SiGeO4 (100) (No. 65) (12.3 Å film) was studied in PW91 (remark: doubtful: it includes the strain energy of another functional's geometry), where its surface energy σ equals 1.0 J/m2. A neutral Pd vacancy (site 2 of 2) in Pd6ZnPb (P4/mmm) (32-atom cell, from the pure elements) was studied in DFT (PBEsol), where its E_form equals 1.2 eV. Within PET-OMat-S (machine-learned potential), In2AlBP4 (Cm) is found to have a G_VRH of 39.85 GPa, a Hill-averaged Young's modulus of 101.7 GPa, a ν_VRH of 0.276, a Vickers hardness H_V from an empirical formula of 6.018 GPa, a longitudinal acoustic velocity (polycrystalline average) of 5.736 km/s and a polycrystalline transverse sound velocity of 3.191 km/s. LuCo3B2 (No. 191) was studied in DFT (PBE), where its calculated E_gap equals 0.0 eV. Measurements on it find a band gap of 0 eV (a metal, no gap). Within hybrid DFT (HSE06), tetragonal lanthanum vanadate (100) (11.3 Å film) is found to have an E_vac − E_CBM of 3.7 eV. SnSi2CGe2 (100) (No. 119) (7.3 Å film) was studied in WC, where its workfunction equals 4.7 eV. Within rSCAN, the neutral V_Ge defect in Si7Ge (No. 215) (32-atom cell, Ge-rich) (remark: doubtful: it includes the strain energy of another functional's geometry) is found to have an E_form of 4.2 eV. SnGe2Si7 (No. 8) was studied in GFN1-xTB (tight binding), where its calculated E_LUMO − E_HOMO equals 0.000 eV. Within HSEsol, CdI2-type manganese(II) iodide (remark: not the ground state) is found to have a largest on-site spin moment of 4.519 Bohr magnetons. Experimentally, it has an ordered moment of 4.6 μB (CdI2 type, for Mn, helimagnetic phase). Cu2GeSe4 (No. 121) was studied in DFT (PBE) (remark: doubtful: it includes the strain energy of another functional's geometry), where its heat of formation equals -0.1 eV atom⁻¹. IrSbS (100) (No. 31) (3.8 Å film) was studied in DFT (LDA), where its average nearest-neighbor distance equals 2.361 Å, its slab thickness d between the centres of the outermost atoms equals 2.795 Å and its minimum distance between any two atoms equals 2.250 Å. Within MACE-MPA-0+D3(BJ) (machine-learned potential), LaY3O4I4 (I4mm) is found to have a heat of formation of -3.0 eV atom⁻¹. In2Ga3Sb5 (No. 44) was studied in DFT (r2SCAN), where its a-axis lattice constant equals 4.457 Å, its b lattice parameter equals 22.33 Å, its lattice parameter c equals 6.289 Å, its D_calc equals 5.560 g/cc, its average nearest-neighbor distance equals 2.689 Å and its minimum distance between any two atoms equals 2.656 Å. Within DFT (LDA), SnSi2Ge3 (11-20) (No. 156) (8.1 Å film, hydrogen-capped) is found to have an IP of 4.4 eV. Within AM05, the As_Ge defect (next to 3 Ge and 1 Si) in GeSi2 (No. 156) (1 in 12) is found to have a calculated largest spacing between adjacent energy levels near the Fermi level of 0.267 eV and a calculated E_LUMO − E_HOMO of 0.000 eV. The (100) surface of RbMoRuAs2 (I-4m2) (7.8 Å film) was studied in DFT (PBE), where its mean density of states in a window of roughly ±0.2 eV centred on E_F equals 1.023 states/eV per atom. Within DFT (PBE), Al substituting for Sn in Cu2ZnSnS4 (I-4) (1 in 4) is found to have a ΔE_sub of -1.5 eV. Within HSE06@PBE, Pb2SnSe2Te (010) (No. 44) (12.4 Å film) is found to have an E_vac − E_CBM of 3.4 eV. Within DFT (PBE), HfZrSi4 (100) (No. 51) (3.7 Å film) is found to have a workfunction of 4.2 eV. Mg2Zn (10-10) (No. 189) (13.9 Å film) was studied in DFT (PBE), where its average nearest-neighbor distance equals 2.835 Å, its slab thickness d between the centres of the outermost atoms equals 12.45 Å and its minimum distance between any two atoms equals 2.708 Å. Within DFT (PBE), the (100) surface of Co2HfSi2 (I4/mmm) (7.5 Å film) is found to have a workfunction of 4.6 eV. Within DFT (PBEsol), wurtzite cadmium sulfide (11-20) (No. 186) (8.4 Å film) is found to have an IP of 6.1 eV. In experiments on CdS (P63mc), the ionisation energy is 7.21 eV. In4S4TeSe (No. 1) was studied in SCAN, where its volume equals 24 A^3/atom. Within DFT (PBE), CoPt3Ge2Si2 (Pm) is found to have a mean density of states in a window of roughly ±0.4 eV centred on E_F of 0.279 states/eV per atom. Within DFT (r2SCAN), a neutral In-on-Ga antisite in CuPt-ordered InGaAs2 (R3m) (28-atom cell) is found to have a mean radial displacement of the defect's first coordination shell (positive outward) of 0.139 Å and a largest displacement of a host atom of 0.139 Å. Ba2HfPbO6 (No. 123) was studied in DFT (PBEsol), where its a-axis lattice constant equals 5.955 Å, its lattice parameter c equals 4.224 Å, its D_calc equals 8.383 g/cc, its average nearest-neighbor distance equals 2.255 Å and its mean interatomic distance between barium and its 12 nearest neighbouring atoms equals 2.981 Å. tungsten mononitride (10-10) (No. 186) (5.0 Å film) was studied in r2SCAN+rVV10, where its workfunction equals 5.0 eV. In the lab, WN (phase not stated) shows a work function of 5 eV. Within PBE+D3(BJ), Ga4Te3S (No. 156) is found to have an a-axis lattice constant of 3.973 Å, a lattice parameter c of 16.27 Å, a D_calc of 5.178 g/cc, an average nearest-neighbor distance of 2.522 Å and a mean interatomic distance between sulfur and its 3 nearest neighbouring atoms of 2.461 Å. Within HSE06@PBE, yttrium orthoaluminate (No. 62) is found to have a calculated E_gap of 7.7 eV. Within revPBE, Al3N2P (No. 156) is found to have a mean density of states in a window of roughly ±0.4 eV centred on E_F of 0.110 states/eV per atom. The P_Se defect (next to 2 Re and 1 W) in W3ReS6Se2 (No. 8) (25% P) was studied in PBE+D3(BJ) (remark: doubtful), where its mean density of states in a window of roughly ±0.4 eV centred on E_F equals 0.157 states/eV per atom. The (010) surface of MgZn2O3 (Imm2) (4.9 Å film) was studied in HSE06@PBE, where its E_vac − E_CBM equals 3.8 eV.